Calculated properties

NbSeTe, sheet, +1% biaxial strain in its plane
functional: DFT (PBEsol)
density of states within about 0.2 eV of the Fermi energy: 0.955 states/eV per atom
elastic strain energy: 2.136 meV/atom
mean in-plane stress (σ_xx + σ_yy)/2 (negative in compression): 0.894 N/m

Ga2Te3 (digallium tritelluride), sheet
functional: DFT (PBE)
density of states within about 0.2 eV of the Fermi energy: 0.448 states/eV per atom

Mn2VSbTe5, sheet
functional: MS2
density of states within about 0.2 eV of the Fermi energy: 0.265 states/eV per atom
spin polarization near E_F: 45.18 %
highest spin magnetic moment among all atomic sites: 4.165 Bohr magnetons

SrTi2HfO6 (R32)
functional: DFT-LDA
density of states within about 0.2 eV of the Fermi energy: 0.552 states/eV per atom
spin polarization near E_F: 7.19 %
highest spin magnetic moment among all atomic sites: 0.128 Bohr magnetons

VW3 (Cmmm)
functional: DFT (PBEsol)
density of states within about 0.2 eV of the Fermi energy: 0.475 states/eV per atom

SbAs (R3m)
functional: r2SCAN+rVV10
density of states within about 0.2 eV of the Fermi energy: 0.075 states/eV per atom

Y2CNIBr, sheet
functional: DFT (PBE)
density of states within about 0.2 eV of the Fermi energy: 0.180 states/eV per atom

Nb2CS (Pmc2_1), at 4.5 GPa
functional: DFT-LDA
density of states within about 0.2 eV of the Fermi energy: 0.281 states/eV per atom

SnC7 (Pmm2), at 2 GPa
functional: DFT-LDA
density of states within about 0.2 eV of the Fermi energy: 0.094 states/eV per atom

InSb (indium(III) antimonide) (P4/mmm), at 1.5 GPa
functional: r2SCAN meta-GGA
density of states within about 0.2 eV of the Fermi energy: 0.495 states/eV per atom
average band velocity magnitude at E_F: 11.18 10⁵ m/s

HfTiSi4 (Amm2), +2.4% uniaxial strain along [100], other dimensions held
functional: DFT (PBEsol)
density of states within about 0.2 eV of the Fermi energy: 0.245 states/eV per atom
elastic strain energy: 7.652 meV/atom
longitudinal stress in uniaxial tension (+) or compression (−): 6.928 GPa

Mn2NiCu (R3m)
functional: DFT (PBEsol)
density of states within about 0.2 eV of the Fermi energy: 1.232 states/eV per atom
average band velocity magnitude at E_F: 2.429 10⁵ m/s